{"compound": "cobalt arsenide (Co5As)", "space_group": "Cmmm, orthorhombic", "method": "r2SCAN", "remark": "doubtful: it relaxed to a cell whose proportions differ from the given one's by over 8%", "density of states within about 0.2 eV of the Fermi level [states/eV per atom]": 0.778, "spin polarisation near the Fermi level [%]": -56.43, "shear modulus (Hill average) [GPa]": 54.92, "Young's modulus (Hill average) [GPa]": 144.3, "largest spin moment on one atom [μB]": 2.011, "Poisson's ratio (Hill average)": 0.314}
{"compound": "ordered In1.5Al0.5NAs", "space_group": "Cm, monoclinic", "method": "r2SCAN", "density of states within about 0.2 eV of the Fermi level [states/eV per atom]": 0.039}